First-principles data

[PBE] hexagonal tungsten carbide, neutral carbon monovacancy (V_C), biaxially strained by -3% in the (0001) plane, cell of 36 atoms: mean outward shift of the defect site's first shell of neighbours = 0.013 Å, largest shift of a host atom = 0.037 Å
[r2SCAN] 2H-SiC (space group P63mc), (10-10) surface, 10.7 Å film, hydrogen-capped: calculated band gap = 3.13 eV; vs expt.: bulk SiC (2H, P63mc): band gap 3.33 eV (indirect, exciton gap)
[LDA] NiCoO2 (space group R-3m, rhombohedral), iron incorporated on the cobalt sublattice (Fe_Co), 1 of 7 replaced (remark: doubtful: it includes the strain energy of another functional's geometry): substitution energy = -0.27 eV
[PBEsol] ordered CdS0.5Se0.5 (space group P4/mmm, tetragonal) (remark: doubtful): density of states within about 0.2 eV of the Fermi level = 0.118 states/eV per atom
[PBE0@PBE] KAgSiO3 (space group C2/c): calculated smallest direct gap = 3.900 eV
[r²SCAN+SOC] Lu (space group P63/mmc), (0001) surface, 10.7 Å film (remark: doubtful: it includes the strain energy of another functional's geometry): surface energy = 1.31 J/m2
[PBE] Pb3Ge2Si (space group P3m1, trigonal), neutral lead monovacancy (V_Pb) (next to 4 Ge), 24 atoms per supercell: mean outward shift of the defect site's first shell of neighbours = -0.905 Å, largest shift of a host atom = 3.146 Å
[PBEsol] PtCuAl4 (space group P4/mmm), (101) surface, 13.4 Å film: work function = 4.33 eV
[PBE] BaSrTi2O6 (space group R3m): highest zone-centre vibration of the computed cell = 776.0 cm⁻¹
[PBE] Nb6BiSb (space group Pm-3, cubic): density of states within about 0.4 eV of the Fermi level = 0.600 states/eV per atom, shear modulus (Hill average) = 73.62 GPa, Young's modulus (Hill average) = 192.3 GPa, highest zone-centre vibration of the computed cell = 225.7 cm⁻¹, energy of mixing from Nb3Sb and Nb3Bi in the Pm-3n structure = 3.317 meV/atom, Poisson's ratio (Hill average) = 0.306
[r2SCAN] NiCuSb2 (space group P-3m1), (11-20) surface, 6.1 Å film: surface energy = 0.93 J/m2
[WC] body-centered tetragonal zinc(II) oxide, (100) slab, 5.6 Å thick film: electron affinity = 3.95 eV; vs expt.: ZnO (P63mc): electron affinity 4.2 eV (approximate)